Calculated properties

[LDA] WMoTaC3 (P-6), using the WMoCrC3 cell parameters: D(E) averaged from about 0.2 eV below to about 0.2 eV above E_F = 0.334 states/eV per atom
[HSEsol] In4NP3 (R3m), +1% isotropic strain within the (0001) plane (remark: doubtful: the average over energy may be far from the value at the Fermi level itself, and can even change the other way): D(E) averaged from about 0.2 eV below to about 0.2 eV above E_F = 0.031 states/eV per atom
[PBEsol] Hf6NiGa2 (P-62m): D(E) averaged from about 0.2 eV below to about 0.2 eV above E_F = 1.027 states/eV per atom, isotropic shear modulus μ (Hill approximation) = 66.54 GPa, E_Hill = 170.4 GPa, elastic stiffness constant C11 = 215.0 GPa, elastic stiffness constant C12 = 85.18 GPa, elastic stiffness constant C13 = 91.72 GPa
[PBEsol+SOC] LaFe2Si (R-3m): D(E) averaged from about 0.2 eV below to about 0.2 eV above E_F = 0.713 states/eV per atom, largest atomic spin magnetic moment = 1.522 μB, maximum on-site orbital magnetic moment (absolute value) = 0.027 μB
[mBEEF] IrRh2Al4 (Cmmm): D(E) averaged from about 0.2 eV below to about 0.2 eV above E_F = 0.360 states/eV per atom
[HSE06] Ge3Pb3C2 (Pmm2): D(E) averaged from about 0.2 eV below to about 0.2 eV above E_F = 0.200 states/eV per atom
[PBEsol+SOC] TiAg3 (P63/mmc): D(E) averaged from about 0.2 eV below to about 0.2 eV above E_F = 1.055 states/eV per atom, largest atomic spin magnetic moment = 0.629 μB, maximum on-site orbital magnetic moment (absolute value) = 0.010 μB
[r2SCAN] LaPdGe2Si (I4mm), -1% isotropic strain within the (100) plane: D(E) averaged from about 0.2 eV below to about 0.2 eV above E_F = 0.253 states/eV per atom, E_strained − E_unstrained = 1.232 meV/atom, ⟨σ_∥⟩ (tension positive) = -1.263 GPa
[AM05] YZrFeAl3 (R3m): D(E) averaged from about 0.2 eV below to about 0.2 eV above E_F = 1.035 states/eV per atom, spin polarization around the Fermi energy = -9.43 %, largest atomic spin magnetic moment = 1.869 μB
[optB86b-vdW] Nb4Ni (Fmmm), at 8 gigapascals: D(E) averaged from about 0.2 eV below to about 0.2 eV above E_F = 0.944 states/eV per atom
[LDA] CuInSb (P3m1): D(E) averaged from about 0.2 eV below to about 0.2 eV above E_F = 0.430 states/eV per atom, mean Fermi speed = 10.24 10⁵ m/s
[PBEsol] CaLi2Zn2 (I4/mmm), using the CaCu2Zn2 cell parameters: D(E) averaged from about 0.2 eV below to about 0.2 eV above E_F = 0.558 states/eV per atom
[HSE06] HfBC (P63/mmc): D(E) averaged from about 0.2 eV below to about 0.2 eV above E_F = 0.314 states/eV per atom
[LDA] VMoGe4 (C2/m): D(E) averaged from about 0.2 eV below to about 0.2 eV above E_F = 0.409 states/eV per atom
[r²SCAN-L] YPdZn4 (R3m): D(E) averaged from about 0.2 eV below to about 0.2 eV above E_F = 0.538 states/eV per atom
[r²SCAN+SOC] LaAuZn3 (I4mm): D(E) averaged from about 0.2 eV below to about 0.2 eV above E_F = 0.654 states/eV per atom
[LDA] BP (P63/mmc): D(E) averaged from about 0.2 eV below to about 0.2 eV above E_F = 0.249 states/eV per atom, mean Fermi speed = 10.45 10⁵ m/s, energy difference ΔE with respect to the zincblende phase = 1157 meV/atom
[HSE06+D3(BJ)] niobium(IV) oxide (NbO2) (R3m): D(E) averaged from about 0.2 eV below to about 0.2 eV above E_F = 0.586 states/eV per atom, mean Fermi speed = 2.805 10⁵ m/s
[vdW-DF-C09] LaIrGe3 (I4mm): D(E) averaged from about 0.2 eV below to about 0.2 eV above E_F = 0.312 states/eV per atom
[r2SCAN] Mg3Sc3Pt2 (P-62m) (remark: doubtful): D(E) averaged from about 0.2 eV below to about 0.2 eV above E_F = 0.672 states/eV per atom
[SOGGA11] Mo2Pb3Sb (Fmm2), using the Mo2Sn3Sb cell parameters: D(E) averaged from about 0.2 eV below to about 0.2 eV above E_F = 0.543 states/eV per atom
[PBEsol] V2In2N (R-3m): D(E) averaged from about 0.2 eV below to about 0.2 eV above E_F = 0.915 states/eV per atom, elastic stiffness constant C11 = 116.1 GPa, elastic stiffness constant C12 = 9.29 GPa, elastic stiffness constant C13 = 126.2 GPa, elastic stiffness constant C33 = 232.7 GPa, elastic stiffness constant C44 = 46.40 GPa
[r2SCAN] CrW2CN2 (C2), at 5 gigapascals: D(E) averaged from about 0.2 eV below to about 0.2 eV above E_F = 0.276 states/eV per atom, spin polarization around the Fermi energy = 56.71 %, largest atomic spin magnetic moment = 1.773 μB
[r²SCAN+rVV10] h-zirconium ruthenium phosphide (remark: doubtful: the average over energy may be far from the value at the Fermi level itself, and can even change the other way): D(E) averaged from about 0.2 eV below to about 0.2 eV above E_F = 0.607 states/eV per atom
[HSE06] Ti2Ta2Ru (I4/mmm), using the Ti2Mo2Ru cell parameters: D(E) averaged from about 0.2 eV below to about 0.2 eV above E_F = 0.891 states/eV per atom
[BEEF-vdW] ScTa3 (P63/mmc): D(E) averaged from about 0.2 eV below to about 0.2 eV above E_F = 1.214 states/eV per atom
[r²SCAN+rVV10] MoCo (Pmma): D(E) averaged from about 0.2 eV below to about 0.2 eV above E_F = 0.862 states/eV per atom, mean Fermi speed = 4.049 10⁵ m/s
[rVV10] 1T-titanium(IV) telluride (P-3m1), +3% shear deformation between [1-100] and [0001]: D(E) averaged from about 0.2 eV below to about 0.2 eV above E_F = 0.521 states/eV per atom, mean Fermi speed = 3.698 10⁵ m/s, E_strained − E_unstrained = 1.149 meV/atom, shear stress = 0.425 GPa
[HSE06] MoRuIrO6 (P3m1), +1% (0001) biaxial strain, out-of-plane dimension fixed: D(E) averaged from about 0.2 eV below to about 0.2 eV above E_F = 0.163 states/eV per atom, spin polarization around the Fermi energy = 23.97 %, largest atomic spin magnetic moment = 1.412 μB, E_strained − E_unstrained = 4.473 meV/atom, ⟨σ_∥⟩ (tension positive) = 7.300 GPa
[LDA] PtNiGe2Si2 (R-3m), under uniaxial strain of +1.2% in the [0001] direction: D(E) averaged from about 0.2 eV below to about 0.2 eV above E_F = 0.341 states/eV per atom
[HSE06] TiNb2CN2 (I4mm): D(E) averaged from about 0.2 eV below to about 0.2 eV above E_F = 0.312 states/eV per atom
[r²SCAN-L] LaAg2GeSi (I4mm): D(E) averaged from about 0.2 eV below to about 0.2 eV above E_F = 0.258 states/eV per atom